First-principles data

crystal & system & functional & remark & result \\
\hline
cluster of 4 Co atoms on the bare TaC(100) surface & lowest form found, unreacted with the surface & r2SCAN+rVV10 & this method missed its lab check; the reference is hcp Co, though this method puts fcc lower & energy per atom relative to the bulk metal 0.99 eV \\
one H2 molecule on free-standing graphene with a 21.8° tilt boundary of pentagons and heptagons & - & transition-state theory on rev-vdW-DF2 on r2SCAN+rVV10 geometries & not checked against measurements; rough, by a factor of ten or more; no tunnelling & log10 of the rate of crossing the barrier through the sheet in s⁻¹ (per opening, from the gas at 1 bar, 25 °C) -123.2; log10 of the rate of crossing the barrier through the sheet in s⁻¹ (per opening, from the gas at 1 bar, 400 °C) -51.2 \\
Ta substituting for one Zr atom at a depth of 4.6 Å in Si-terminated ZrSi$_2$(021) & axes c < a < b & BEEF-vdW on rescaled rev-vdW-DF2 geometries & the same calculation in rev-vdW-DF2 missed its lab check on pure metals & substitution energy (Ta taken from solid Ta, Zr returned to solid Zr) 1.01 eV \\
amorphous InGaZnO$_4$ generated with a cooling rate of 270 K/ps & Zn atom (bonded to 4 O; 3.64 Å from the defect) at an O vacancy (charge 0; the missing O was bonded to 2 In and 1 Ga; nearest metals Ga at 1.7 Å, In at 2.0 Å, In at 2.5 Å, Zn at 2.9 Å and In at 3.0 Å) & r²SCAN & such values missed their lab check; a learned potential made the glass & quadrupole coupling C_Q of ⁶⁷Zn 43.5 MHz; field-gradient asymmetry η 0.75 \\